First-principles data

DFT-HSE06 run on AlN, Ga–vacancy complex (GaAl–VN), N↑ − N↓ equivalent to 1 μB at q = +2 and 0 μB at q = +1 (remark: such barriers missed their lab check, and real ones can be far lower) finished: Eb,p (classical, CC diagram, q = +1 before capture) = 0.01 eV, nonradiative hole capture barrier in the Marcus approximation, charge state +1 before capture = 0.02 eV
HSE06 ΔSCF on r2SCAN geometries run on amorphous In-Ga oxide (In:Ga = 2:1), In atom (with a share of the trapped electrons; neighbours O at 2.16, 2.19, 2.20 and 2.30 Å; nearest metal In at 2.77 Å; 4.82 Å from the defect) at interstitial H (charge -1; as a hydroxyl; nearest metals In at 2.4 Å, In at 2.5 Å, In at 2.5 Å, In at 2.6 Å and Ga at 3.0 Å) (remark: not checked against measurements; a learned potential made the glass; metals trap two of the electrons, and in HSE06 such forms are almost never as stable as charge +1; includes a lasting rearrangement of the glass; without the cell's charged background, about 0.2 eV higher per unit of positive charge) finished: ΔBE(In 3d) relative to the In mean in the defect-free film = -0.17 eV
DFT-r2SCAN run on GaN, B–In complex (BGa–InGa), charge +1, C1 symmetry, local vibrational mode: the 3rd highest of 9, mostly of atoms other than the defect's B finished: squared amplitude of the normalised mass-weighted eigenvector on one N atom at a distance of 1.55 Å from the defect B = 0.35, squared amplitude of the normalised mass-weighted eigenvector on one N atom at a distance of 1.52 Å from the defect B = 0.26, squared amplitude of the normalised mass-weighted eigenvector on one N atom at a distance of 1.51 Å from the defect B = 0.25, fraction of the mode's kinetic energy localized on the defect's B atom = 0.07
HSE06 (partly with r2SCAN force constants) + T-matrix and Boltzmann transport run on β-Si₃N₄ in P6₃/m, #176, Al atom occupying a Si lattice site (AlSi), charge state q = 0, spin S = 1/2, defect density 1×10²⁰ cm⁻³ (remark: the same calculation in r2SCAN missed its lab check; leaves out scattering by the defect's spin or reorientation; this method makes the pure crystal's conductivity far too high) finished: mean defect-induced phonon scattering rate at 2 THz = 0.58 ns⁻¹, mean defect-induced phonon scattering rate at 3 THz = 5.6 ns⁻¹, mean defect-induced phonon scattering rate at 4 THz = 9.9 ns⁻¹, mean defect-induced phonon scattering rate at 6 THz = 76 ns⁻¹, mean defect-induced phonon scattering rate at 8 THz = 130 ns⁻¹, mean defect-induced phonon scattering rate at 12 THz = 110 ns⁻¹
RPBE//rev-vdW-DF2 run on splitting of SiH₃CH₃* into CH₃* and SiH₃* on the silicon-terminated (111) face of CoSi₂ already carrying 9.9 adsorbed chlorine atoms per square nanometer, slab cell with a surface area of 1.12 nm² (remark: the layer has a lower arrangement that the search missed; the surface itself rearranges; may include a further rebuilding of the surface; no saddle, and the path may rise further) finished: apparent barrier along the proposed path, referenced to the gas-phase reactant = 3.57 eV
DFT-r2SCAN run on hexagonal Ti₃SiC₂ in P6₃/mmc, #194, Mo interstitial defect (Moᵢ) finished: Mo Bader charge = -0.62 e, atomic magnetic moment of molybdenum = 0 Bohr magnetons, defect relaxation volume = 14.7 Å3, minimum Mo-Si distance = 2.36 Å, minimum Mo-Ti distance = 2.54 Å
DFT-r2SCAN run on A-type La₂O₃, Fe atom occupying a La lattice site (FeLa), N↑ − N↓ equivalent to 4 μB at q = -1 and 3 μB at q = -2 (remark: it has rearranged away from the named sites; one vibration describes it poorly; the host also self-traps holes; such values missed their lab check) finished: emission FWHM at 0 K for hole capture in charge state -2 = 0.36 eV
DFT-r2SCAN run on indium zinc oxide (amorphous, 1 In per 2 Zn), O atom (bonded to 2 In and 2 Zn; 3.14 Å from the defect) at an O vacancy (charge +2; the missing O was bonded to 2 In and 2 Zn; nearest metals In at 2.4 Å, In at 2.4 Å, Zn at 2.5 Å, Zn at 2.5 Å and Zn at 2.8 Å) (remark: not checked against measurements; a learned potential made the glass; includes a lasting rearrangement of the glass; without the cell's charged background, about 0.2 eV higher per unit of positive charge; with the core hole its sign may differ) finished: initial-state O 1s core-level shift (CLS) from the mean O binding energy in the defect-free film = 0.17 eV, defect-induced initial-state shift in the O 1s binding energy of the same atom = 0.01 eV
r2SCAN+rVV10 run on bare Pt(111), surface Pt atom (bonded to 9 Pt, and to O of the adsorbate; 0.1 Å above the adsorbate-free surface's top heavy atom) beside intact adsorbed MoO2Cl2, coverage 0.94 per nm² (remark: partly dissociated, with a bond stretched by over 18%) finished: min. Pt-Pt bond distance = 2.73 Å, d_max(Pt–Pt) = 2.91 Å, platinum–oxygen bond distance to the adsorbate = 2.09 Å
HSE06 on r2SCAN geometries run on gallium zinc oxide (amorphous, 5 Ga per 1 Zn), O atom (neighbours Ga at 1.80 Å (which has 3 O), Ga at 1.82 Å (4 O); 3.53 Å from the defect) at an O vacancy holding one H (charge 0; as H on metal; the missing O was bonded to 3 Ga; nearest metals Ga at 1.8 Å, Ga at 1.9 Å, Ga at 2.5 Å, Ga at 3.0 Å and Zn at 3.0 Å) (remark: a learned potential made the glass; this form is never the stable one in HSE06) finished: s-projected atomic spin population (PAW sphere) = 0.005 electrons, p-electron spin moment of the atom within its PAW sphere = 0.146 electrons
r2SCAN+rVV10 run on freestanding (100)-oriented tetragonal Hf₀.₅Zr₀.₅O₂ (P42/nmc) thin film with a thickness of 8 cation layers, indexed with a = 3.6 Å, b = 3.6 Å, c = 5.2 Å, alternating Hf/Zr planes, -3% in-plane biaxial strain, unpassivated (remark: not checked against measurements; the film left that phase as it relaxed, and what it became depends on the search) finished: half the slab's total excess 2D stress along the 5.03 Å lattice vector (tensile positive) = -0.57 N/m, unsigned excess shear stress τ per film face along the cell's 5.03 Å side = 0.00 N/m
r2SCAN molecular dynamics run on hydroxylated monoclinic HfO2(-111), with 2.3 terminal OH and 2.3 bridging OH per nm², one impact of a neutral 25 eV Ar atom, incident along the normal, on a line that passes 0.89 Å from O 1.8 Å below the top and 1.97 Å from O 1.3 Å below the top, slab at 0 K, depths below the host's highest atom, negative above it (remark: the total energy wasn't well conserved; one trajectory, not a mean) finished: projectile kinetic energy at 1.2 fs = 25.04 eV, projectile kinetic energy at 7.1 fs = 25.05 eV, projectile kinetic energy at 13 fs = 24.86 eV, projectile kinetic energy at 18.9 fs = 23.39 eV, projectile kinetic energy at 26.3 fs = 15.04 eV, projectile kinetic energy at 33.4 fs = 4.49 eV
r2SCAN+rVV10 run on adsorbed nickel cluster of 6 atoms on clean TaC(100), best structure from the search, no reaction with the substrate (remark: this method missed its lab check) finished: energy gain per atom on clustering of isolated adatoms (positive if clustering is favourable) = 0.80 eV, detachment energy of one atom to an isolated adatom = 0.90 eV, energy per atom relative to the bulk metal = 0.65 eV, average energy per atom needed to remove all atoms of the cluster from the surface to vacuum as free atoms = 4.20 eV, dissociation energy into adsorbed 4-atom and 2-atom clusters = 0.49 eV, dissociation energy into adsorbed 3-atom and 3-atom clusters = 0.74 eV
PW6B95-D3(BJ)//ωB97X-D3(BJ) run on the gas-phase oxidative addition Co(CH2CHCH2)(CO)2 + H2O → CoH(CH2CHCH2)(OH)(CO)2 (remark: the same calculation in ωB97M-V missed its lab check on transition metals' reaction enthalpies; a species has a lower, rearranged form; the path may end in a higher isomer of the product) finished: enthalpy change from reactants to products at 298 K = 81.1 kJ mol⁻¹
HSE06 ΔSCF on r2SCAN geometries run on GaAs, C–S complex (CAs–SAs), charge 0, atom: C with 4 Ga at 2.02 to 2.06 Å, part of the defect (remark: such values missed their lab check; one k-point can split like atoms by about 0.3 eV) finished: C 1s XPS chemical shift vs. C on the As site (q = -1) = 0.31 eV
DFT-r2SCAN run on cubic AlAs in F-43m, #216, pure shear stress on the (111) plane in the [-1-12] direction finished: volumetric strain at a shear strain of 21% = -0.7 %, volumetric strain at a shear strain of 24.5% = -0.9 %, volumetric strain at a shear strain of 28% = -1.1 %